Simulation summary

Sc6MgZr3 [P21/m]; r2SCAN; magnetization: 0.017 T; spin polarisation at the Fermi level: -16 %
NbFe4Au [F-43m]; r2SCAN; magnetization: 1.24 T; spin polarisation at the Fermi level: -52 %